Computed values

With r²SCAN, we obtain for SrMoO3 (space group #123) a mean combined spin moment of each Mo atom and the polarization it induces of 1.51 Bohr magnetons. Calculations on Sc2MnIr3Si4 (space group #115) with r²SCAN yield an electronic DOS at the Fermi energy of 0.53 per eV per atom. With r²SCAN, we obtain for MnFe14Ge (space group #65) a volume scaling exponent of the magnetic moment of 0.83 and a modulus of hydrostatic compression of 144 GPa. Calculations on Y2InTe4 (space group #227) with r2SCAN+rVV10 yield a partial DOS of Y 4d states at EF per eV and Y atom of 0.38, a partial DOS of In 5s states at EF per eV and In atom of 0.68, a partial DOS of In 5p states at EF per eV and In atom of 0.12, a partial DOS of Te 5s states at EF per eV and Te atom of 0.036 and a partial DOS of Te 5p states at EF per eV and Te atom of 0.16. With r²SCAN, we obtain for CsAcO2 (space group #194) an electron DOS effective mass of 1.3 m₀, an effective density of states at the conduction band edge at 300 K of 3.8e+19 per cm³, an E_CB2 − E_CB1 of 0.43 eV, an effective mass (holes) of 3.1 m₀, a hole DOS mass mdh of 7.8 m₀ and an effective density of states in the valence band at 300 K of 5.4e+20 per cm³. Calculations on Ir4Zn2GaGe (space group #123) with r²SCAN yield an average Bader charge of Ir of -0.75 e, an average Bader charge of Zn of 0.67 e, an average Bader charge of Ga of 0.90 e and an average Bader charge of Ge of 0.75 e. Calculations on Zr3Te2S4 (space group #156) with r2SCAN+rVV10 yield an average volume of zirconium atoms by Bader partitioning of 13.2 Å3, an average volume of tellurium atoms by Bader partitioning of 36.7 Å3 and an average volume of sulfur atoms by Bader partitioning of 29.1 Å3. Calculations on Cs2PtPa3O12 (space group #166) with r²SCAN yield an energy above the convex hull of 111 meV atom⁻¹, a cohesion energy of 5.93 eV per atom, a D_calc of 6.42 g/cm3 and a formation energy with SOC of -2.611 eV per atom. Calculations on La2Sc3Pt4 (space group P21/c) with r²SCAN yield a density of states at the Fermi level with spin-orbit coupling of 0.73 per eV per atom and a cohesion energy calculated with SO coupling of 5.68 eV per atom. With r²SCAN, we obtain for Mn2Co4Zn2C (space group #139) a C 2p electron count per atom (filled states) of 3.6 and a C 2p-band center vs. EF (occupied states) of -5.50 eV. Calculations on Hf2Rh5Au (space group #55) with r²SCAN yield a reflectance dip wavelength of 610 nm and a dip reflectivity R_dip of 44 %. Calculations on LiLu2IrO6 (space group #14) with r²SCAN yield a V/N of 10.9 Å^3/atom. With r2SCAN+rVV10, we obtain for C7H16ClNO4 (space group #4) a first-neighbor distance r(H–O) of 0.98 Å, a first-neighbor distance r(H–N) of 1.03 Å, a first-neighbor distance r(C–H) of 1.09 Å and a first-neighbor distance r(H–Cl) of 2.09 Å. With r2SCAN+U+rVV10, we obtain for V(CO3)2 (space group #2) an electron effective mass of 3.00 m₀. Calculations on C2H2BF3IN (space group #14) with r2SCAN+rVV10 yield an electron DOS effective mass of 6.8 m₀, an effective density of states at the conduction band edge at 300 K of 4.4e+20 per cm³, an E_CB2 − E_CB1 of 0.00 eV, an effective mass (holes) of 4.1 m₀, a hole DOS mass mdh of 5.7 m₀ and an effective density of states in the valence band at 300 K of 3.4e+20 per cm³. With r2SCAN+rVV10 shifted to the HSE06 gap, we obtain for RbBeAs (space group C2/m) a long-wavelength index of refraction of 2.40, an ε_inf of 5.74, a refractive index n (λ = 589 nm) of 2.66, a Δn (long-wavelength limit) of 0.484, a birefringence at 589 nm of 0.740 and a photon energy at which the direct absorption coefficient reaches 1 μm⁻¹ of 2.72 eV.